Q: What does PBEsol give for RuCoNiAl6 in P-3m1 (-1% biaxial strain in the (0001) plane)?
A: The density of electronic states g(E) within roughly 0.4 eV on either side of the Fermi level is 0.508 states/eV per atom, the total energy per atom referenced to zero strain is 1.866 meV/atom and the direction-averaged in-plane stress σip (positive for tension) is -1.758 GPa.

Q: What does r²SCAN give for rutile MgF2 in P42/mnm (at 2.5 GPa)?
A: The dilatation ΔV/V is -2.132 %.

Q: What does PET-OMat-S (machine-learned potential) give for LuPtIn2 in P4/mmm (remark: without LO-TO splitting)?
A: The highest Γ-point phonon frequency is 155 cm-1.

Task: estimate the PBEsol result for TaMo4 in R-3m.
Answer: density 11.58 g/cc, nearest-neighbor distance averaged over all atoms 2.670 Å, cell parameter a 3.004 Å, c-axis lattice parameter 31.09 Å and ⟨d⟩ from the Ta site to its 12 NNs 2.884 Å

Q: What does WC give for a nanosheet of InTe (remark: without LO-TO splitting)?
A: The highest Γ-point phonon frequency is 212 cm-1.

Task: estimate the PBEsol result for ordered Ba0.5Ca0.5HfO3 in Fm-3m.
Answer: lowest optical-branch frequency at the BZ center (negative for an imaginary mode) -185.6 cm-1

Q: What does PBEsol give for Sr2LaRuO6 in R-3 (remark: not the ground state)?
A: The modulus of rigidity (Hill average) is 41.33 GPa, the Hill-averaged Young's modulus is 111.8 GPa, the single-crystal elastic constant C11 is 217.0 GPa, the single-crystal elastic constant C12 is 110.0 GPa, the single-crystal elastic constant C13 is 79.82 GPa and the single-crystal elastic constant C33 is 179.5 GPa.

Task: estimate the WC result for ordered AlP0.5As0.5 in F-43m (remark: doubtful: it includes the strain energy of another functional's geometry).
Answer: relative energy E_rel (reference: P-4m2 ordering) 1.406 meV/atom

Q: What does PBEsol give for Cs2SnPbCl6 in P4/mmm?
A: The atomic volume is 34.5 Å³ per atom.

Q: What does PBE give for ordered Zr0.5Ti0.5O2 in P21212?
A: The lowest optical-branch frequency at the BZ center (negative for an imaginary mode) is 79.36 cm-1, the relative permittivity εr (electronic contribution, averaged over directions) is 6.237 and the directionally averaged long-wavelength refractive index is 2.497.
When Zr0.5Ti0.5O2 (Pbcn) is measured, the refractive index is 2.2 (film, at 500 nm).

Q: What does LDA give for ordered In0.5Ga0.5As0.5Sb0.5 in Pmm2?
A: The K0 is 57 GPa.

Q: What does LDA give for InS in C2/m (+3% biaxial strain in the (010) plane, other dimensions held)?
A: The total energy per atom referenced to zero strain is 14.99 meV/atom and the direction-averaged in-plane stress σip (positive for tension) is 3.343 GPa.